Calculated properties

| compound | space group | method | polycrystalline longitudinal elastic wave velocity v_l [km s⁻¹] | transverse acoustic velocity v_T in polycrystalline form [km s⁻¹] | Θ_D (elastic) [K] |
|---|---|---|---|---|---|
| Ca₂MgSe₃ | Immm, orthorhombic | DFT (PBEsol) | 5.061 | 2.967 | 341.0 |
| L12 LaPb3 | Pm-3m | PET-OMAD-S (machine-learned potential) | 2.291 | 0.902 | 98.51 |
| Sr₂Ca₄GeO₈ | I4/mmm, tetragonal | DFT (PBEsol) | 6.897 | 3.999 | 539.3 |
| InAlBAs₃ | Pmn2₁, orthorhombic | DFT (r2SCAN) | 5.370 | 3.119 | 372.9 |